DFT results

According to r²SCAN+rVV10, KSmTe<sub>2</sub> (space group R-3m, No. 166) has a formation energy per atom of -1.7 eV/atom.
At the r²SCAN level, BiCs<sub>2</sub>H<sub>2</sub>Tl (space group Imm2, No. 44) shows a total magnetic moment per atom of 0.0 μB/atom.
According to r²SCAN, Ba2Mg2Hg (space group I4/mmm) has a width of the energy window where the principal components of Re ε differ in sign of 0.00 eV, a chroma in the L*a*b* color space of 10, a L* value of 85, a CIE a* of -1, a b* of 10 and a minimum principal-axis plasma energy ħω_p,min of 3.01 eV.
According to phonons alone in PBEsol, at 300 K, GaIr<sub>2</sub>Zn (space group Fm-3m, No. 225) has an electronic mean free path ℓ at T = 300 K of 37.3 nm.
According to HSE, Rb2LiAlF6 (space group P4/mmm) has a computed minimum direct band gap of 9.32 eV.
According to r²SCAN+rVV10, Al<sub>2</sub>Be<sub>3</sub>F<sub>14</sub>Na<sub>2</sub> (space group P2<sub>1</sub>, No. 4) has a formation energy per atom of -3.6 eV/atom.
At the r²SCAN level, Be<sub>3</sub>Co<sub>2</sub>GeNi<sub>2</sub> (space group R-3m, No. 166) shows a largest local moment of 0.71 μB, a μ<sub>0M</sub> of 0.00 T, a spin polarization ratio at the Fermi energy (absolute value) of 0.0 % and a ferromagnetic stabilization energy relative to the lowest competing magnetic order of -35 meV per magnetic atom.
At the r²SCAN, of the electrons alone, at long wavelengths level, Li2BiSbO6 (space group C2) shows an optical index n of 1.934 and a birefringence of 0.303.
According to a learned potential, which relaxed it where DFT didn't, DyInZn<sub>4</sub> (space group F-43m, No. 216) has a relaxed volume (MLIP only) of 18.62 Å3/atom, a formation energy from geometry optimization with a machine learning interatomic potential alone of -0.163 eV/atom and a ML-predicted energy above hull at the ML-relaxed geometry of 167 meV per atom.
At the HSE level, Rb2Ge2O5 (space group R32) shows a computed minimum direct band gap of 5.07 eV.
At the r²SCAN level, Ag2PbBr4 (space group I4/mmm) shows a computed minimum direct band gap of 2.32 eV.
According to HSE, CuKO (space group I4/mmm, No. 139) has a computed band gap of 2.8 eV.
At the r²SCAN level, WMnSb (space group F-43m) shows an average volume per atom of 17 Å3/atom.
According to r²SCAN, AgS<sub>2</sub>Sc (space group I4<sub>1</sub>md, No. 109) has a formation energy per atom of -1.4 eV/atom.
At the HSE level, BrClLi<sub>2</sub>O<sub>4</sub> (space group Cm, No. 8) shows a computed minimum direct band gap of 4.22 eV.
According to r²SCAN, orthorhombic Mo<sub>3</sub>O<sub>12</sub>Sc<sub>2</sub> has a clamped-ion dielectric permittivity ε(∞) of 3.18, a lowest optical phonon frequency of 27 cm⁻¹, a maximum phonon frequency ω<sub>max</sub> at Γ (with NAC) of 1007 cm⁻¹, a maximum principal value of the scandium Born effective charge tensor of 5.83 e and a greatest of the three principal refractive indices of 1.80.